First-principles data

the reaction Ni(iPr-amd)* + H* → Ni* + HiPr-amd* on Al-terminated Ni2Al3(10-11) (HiPr-amd: N,N'-diisopropylacetamidine, iPr-amd: N,N'-diisopropylacetamidinate) was studied in harmonic transition-state theory on RPBE//rev-vdW-DF2, where its log10 of the forward rate constant in s⁻¹ at 200 °C, per site at unit coverages equals -5.9, its log10 of the forward rate constant in s⁻¹ at 300 °C, per site at unit coverages equals -2.6, its log10 of the forward rate constant in s⁻¹ at 400 °C, per site at unit coverages equals -0.3 and its log10 of the reverse rate constant in s⁻¹ at 300 °C, per site at unit coverages equals 4.9.

Within harmonic transition-state theory on RPBE//rev-vdW-DF2, the reaction CH₃OH* → CH₃* + OH* on Si/Ti-terminated C54-TiSi₂(131) (axes a < b < c) is found to have a 200 °C forward rate constant, log10(k/s⁻¹) of 2.7, a 300 °C forward rate constant, log10(k/s⁻¹) of 4.8, a 400 °C forward rate constant, log10(k/s⁻¹) of 6.2, a log10 of the reverse rate constant in s⁻¹ at 300 °C, per site at unit coverages of -6.3 and a log10 of the reactive sticking coefficient at 300 °C of -5.0.

Within harmonic transition-state theory on RPBE//rev-vdW-DF2, the loss of one H atom from adsorbed Hf(NH₂)Br₄ to the Hf/N-terminated HfN(100) surface, leaving Hf(NH)Br₄* and H* is found to have a 200 °C forward rate constant, log10(k/s⁻¹) of -0.9, a 300 °C forward rate constant, log10(k/s⁻¹) of 1.5, a 400 °C forward rate constant, log10(k/s⁻¹) of 3.2 and a log10 of the reverse rate constant in s⁻¹ at 300 °C, per site at unit coverages of -3.4.

the reaction Ni(PF₃)₄* → Ni(PF₃)₃* + PF₃* on the Ni/Si termination of NiSi(111) precovered by Cl at 5.2 per nm² (lateral cell area: 1.54 nm²) was studied in harmonic transition-state theory on r²SCAN+rVV10//rev-vdW-DF2 (remark: the same calculation in rev-vdW-DF2 missed its lab check on clean surfaces' barriers; the barrier may be too high, as the path starts above the reactants' lowest state; the layer rearranges into a higher form than its reference, and a lower one may exist; the search may have missed a lower arrangement of the layer; may be too fast, as any rise to the separated fragments isn't counted), where its 200 °C forward rate constant, log10(k/s⁻¹) equals -5.7, its 300 °C forward rate constant, log10(k/s⁻¹) equals -2.2, its 400 °C forward rate constant, log10(k/s⁻¹) equals 0.3 and its log10 of the reactive sticking probability at 300 °C, assuming no blocking by the layer equals -14.3.

the elementary step Ru(dmbd)(CO)₃* → Ru(CH₃C(CH)C(CH₂)CH₃)(CO)₃* + H* on CO-precovered Ru(0001) (7.5 CO/nm²) (1.59 nm² cell, dmbd: 2,3-dimethylbutadiene) was studied in harmonic transition-state theory on rev-vdW-DF2 (remark: this method missed its lab check on clean surfaces' barriers; the barrier may be too high, as the path starts above the reactants' lowest state; only an estimate, as no saddle converged; may be too fast, as any rise to the separated fragments isn't counted), where its 200 °C forward rate constant, log10(k/s⁻¹) equals 5.1, its 300 °C forward rate constant, log10(k/s⁻¹) equals 6.6, its 400 °C forward rate constant, log10(k/s⁻¹) equals 7.7 and its log10 of the reactive sticking probability at 300 °C, assuming no blocking by the layer equals 0.0.

the reaction Cu(iPr-amd)* → Cu* + iPr-amd* on Al-terminated θ-CuAl2(001) precovered with 1.1 iPr-amd per nm² (1.83 nm² cell, iPr-amd: N,N'-diisopropylacetamidinate) was studied in harmonic transition-state theory on r²SCAN+rVV10//rev-vdW-DF2 (remark: the same calculation in rev-vdW-DF2 missed its lab check on clean surfaces' barriers; the barrier may be too high, as the path starts above the reactants' lowest state; the saddle has no imaginary mode on a rigid slab; the surface itself rearranges; the layer rearranges into a higher form than its reference, and a lower one may exist; may be too fast, as any rise to the separated fragments isn't counted), where its 200 °C forward rate constant, log10(k/s⁻¹) equals 1.1, its 300 °C forward rate constant, log10(k/s⁻¹) equals 3.2, its 400 °C forward rate constant, log10(k/s⁻¹) equals 4.8 and its log10 of the reactive sticking probability at 300 °C, assuming no blocking by the layer equals 0.0.

Within harmonic transition-state theory on RPBE//rev-vdW-DF2, the reaction Ir(C2H4)2(acac)* → Ir(C2H4)(acac)* + C2H4* on Ir(111) precovered with 2.5 acac per nm² (1.61 nm² cell, acac: acetylacetonate) (remark: the barrier may be far too high, as the path may not begin at the reactant's lowest pose; may be too fast, as any rise to the separated fragments isn't counted; the reactant is unbound in this method, so this means little) is found to have a 200 °C forward rate constant, log10(k/s⁻¹) of -37.0, a 300 °C forward rate constant, log10(k/s⁻¹) of -28.7 and a 400 °C forward rate constant, log10(k/s⁻¹) of -22.9.

Within harmonic transition-state theory on rev-vdW-DF2, the reaction CH3OH* → CH2OH* + H* on Rh(211) precovered with 1.7 (MeCp) per nm² (1.78 nm² cell) (remark: this method missed its lab check on clean surfaces' barriers; the layer has a lower arrangement that the search missed) is found to have a 200 °C forward rate constant, log10(k/s⁻¹) of 7.5, a 300 °C forward rate constant, log10(k/s⁻¹) of 8.3, a 400 °C forward rate constant, log10(k/s⁻¹) of 8.8 and a log10 of the reverse rate constant in s⁻¹ at 300 °C, per site at unit coverages of 5.0.